First-principles data

pristine Rh(111), surface Rh atom (bonded to H and 9 Rh; level with the adsorbate-free surface's top heavy atom; one of 6 alike) beside reacted SiH4 (split into SiH (on Rh) and 3 × H (on Rh)), coverage 1.01 per nm² / RPBE ΔSCF on r2SCAN+rVV10 geometries (remark: its lab check passed, but had no case like this; other products may be lower) / Rh 3d5/2 core-level binding energy relative to EF (calibrated against one experimental peak): 306.82 eV / Rh 3d5/2 binding energy shift relative to the substrate peak: -0.40 eV